First-principles data

crystal & symmetry & theory & result \\
\hline
LaYNi2Si4 & Amm2 & DFT (r2SCAN) & ε2 at 0.5 eV excluding the intraband (Drude) term 44; ε2 at 0.75 eV excluding the intraband (Drude) term 22; ε2 at 1 eV excluding the intraband (Drude) term 18; ε2 at 1.25 eV excluding the intraband (Drude) term 19; ε2 at 1.5 eV excluding the intraband (Drude) term 18; ε2 at 2 eV excluding the intraband (Drude) term 17 \\
EuPaP₂ & R3̄m, no. 166 & DFT (r2SCAN) & ωp 1.82 eV; rms Fermi velocity ⟨v_F²⟩^(1/2) 1.99 ×10⁵ m/s; ρ0λ product 32.0 ×10⁻¹⁶ Ω m²; lowest plasma frequency ωp 1.72 eV; maximum plasma frequency 2.01 eV; resistivity × MFP along the best axis 27.1 ×10⁻¹⁶ Ω m² \\
RuBr₄ & Cmmm, no. 65 & r²SCAN+rVV10 & shortest Ru–Br bond length 2.41 Å \\
Sc₃HfZr₂ & Pmmn, no. 59 & DFT (r2SCAN) & ε2 at 3 eV excluding the intraband (Drude) term 12; ε2 at 5 eV excluding the intraband (Drude) term 5.8 \\
Ca₄YZn₅ & P4/mmm, no. 123 & DFT (r2SCAN) & Ca 3d PDOS at EF (states/eV/Ca atom) 0.59; Y 4d PDOS at EF (states/eV/Y atom) 1.12; Zn 3d PDOS at EF (states/eV/Zn atom) 0.007 \\
beta-CeZnPO & - & DFT (r2SCAN) & principal component of the electric field gradient at the oxygen site -1.02 ×10²¹ V/m²; oxygen electric field gradient (EFG) asymmetry parameter 0.00; abs(CQ) for O 0.631 MHz; highest pure quadrupole resonance frequency of oxygen 0.189 MHz \\
InSiSe & R3̄m, no. 166 & r²SCAN+rVV10 & mean Bader effective charge QB of In 0.85 e; mean Bader effective charge QB of Si -0.08 e; mean Bader effective charge QB of Se -0.76 e \\
NaHoSe₂ & R3̄m, no. 166 & r²SCAN+rVV10 & E_f -1.99 eV/atom \\